DFT results

Formula; Space group; System; Method; Remark; Result
gaseous AlH2(SMe); -; name: dihydrido(methanethiolato)aluminium; ωB97M-V//ωB97X-D3(BJ); -; "Al 3p component of the MO hosting the attached electron after geometry relaxation of the anion 63 %; Al 3s component of the MO hosting the attached electron after geometry relaxation of the anion 15 %; S 3p component of the MO hosting the attached electron after geometry relaxation of the anion 9 %; H 1s component of the MO hosting the attached electron after geometry relaxation of the anion 7 %; fraction of the relaxed anion's excess-electron orbital outside the occupied free-atom shells 6 %; root-mean-square (RMS) radius of the orbital occupied by the extra electron in the geometry-optimized anion 2.2 Å"
beta-Ga2O3; C2/m; Ca on Ga's site, on the 4i site with 6 O neighbours at a mean 2.00 Å; DD-RSH-CAM; "a lower state may be missing; the carriers may be the host's own; a charge may not be stable; a further charge may be stable; this method missed its lab check"; upper limit of the stable charge-state range 1 e